Computed values

Q: What does MS-PBEl give for ScCs2I5 (P4/mmm, No. 123) (uniaxially strained by +0.75% along [001])?
A: The conduction-band effective mass is 3.16 m_0.

Task: estimate the HSE result for Sn3In3Au4 (P3m1, No. 156) (remark: doubtful: it includes the strain energy of another functional's geometry).
Answer: formation energy per atom -0.18 eV/atom